{"formula": "WSiC2", "sg": "P3m1", "xc": "r2SCAN+D3(BJ)-ATM", "electronic density of states near the Fermi level (within about 0.4 eV) [states/eV per atom]": 0.354}